Computed values

formula	case	theory	remark	ground-state Bader charge of Cl [e]	atoms-in-molecules (AIM) charge on Cl with the core vacancy present and its charge counted [e]	number of electrons gained by the adsorbate on core-hole formation from Bader analysis, which overestimates the charge transfer
β-phase Ga₂O₃ (010) facet with a hydroxyl layer of 5.8 terminally bound and 5.8 bridge-bonded OH per nm²	Cl atom (in Cl3Ti; bonded to Ti; accepting an H bond from O) of the adsorbed product of the step O-H* + TiCl4 → O-TiCl3* + HCl, areal coverage of 0.73 per square nanometer	r2SCAN on r2SCAN+rVV10 geometries	the product may have lower forms	-0.62	0.04	0.25